## In<sub>2</sub>TeS (R3m, rhombohedral), temperature: 300
r²SCAN+rVV10 results
lattice thermal conductivity in its best direction at 300 K by the Boltzmann equation in r2SCAN: 9.37 W/(m K)
lattice thermal conductivity in its worst direction at 300 K by the Boltzmann equation in r2SCAN: 1.34 W/(m K)
ratio of the best direction's lattice thermal conductivity to the worst's at 300 K by the Boltzmann equation in r2SCAN: 6.97
mean lattice thermal conductivity with one isotope of each element at 300 K by the Boltzmann equation in r2SCAN: 6.76 W/(m K)
mean width of the phonons, as a share of their frequency, at 300 K by the Boltzmann equation in r2SCAN: 0.9 %
share of the lattice thermal conductivity that is tunnelling between modes at 300 K by the Boltzmann equation in r2SCAN: 0.0 %

## zinc cyanamide (ZnCN<sub>2</sub>) (Fdd2, orthorhombic), temperature: 300
r²SCAN+rVV10 results
lattice thermal conductivity in its best direction at 300 K by the Boltzmann equation in r2SCAN: 15.21 W/(m K)
lattice thermal conductivity in its worst direction at 300 K by the Boltzmann equation in r2SCAN: 7.16 W/(m K)
ratio of the best direction's lattice thermal conductivity to the worst's at 300 K by the Boltzmann equation in r2SCAN: 2.12
mean lattice thermal conductivity with one isotope of each element at 300 K by the Boltzmann equation in r2SCAN: 11.35 W/(m K)
mean width of the phonons, as a share of their frequency, at 300 K by the Boltzmann equation in r2SCAN: 1.7 %
share of the lattice thermal conductivity that is tunnelling between modes at 300 K by the Boltzmann equation in r2SCAN: 2 %